At the r²SCAN with independent particles and HSE06's gap level, Al4C2SeS in P3m1 shows an Abbe number (ν$_d$) of 20.4, a spread in the absorption edge across light polarizations of 0.71 eV, an IPA optical dielectric constant of 5.86, a maximum theoretical power conversion efficiency (PCE) of a solar absorber layer 500 nm thick of 0.0 % and an absorption coefficient at 589 nm of 0.00 per μm.
At the r²SCAN with independent particles and HSE06's gap level, SrZrO3 in Pnma shows an Abbe number (ν$_d$) of 38.6, a spread in the absorption edge across light polarizations of 0.03 eV, an IPA optical dielectric constant of 3.93, a maximum theoretical power conversion efficiency (PCE) of a solar absorber layer 500 nm thick of 0.0 % and an absorption coefficient at 589 nm of 0.00 per μm.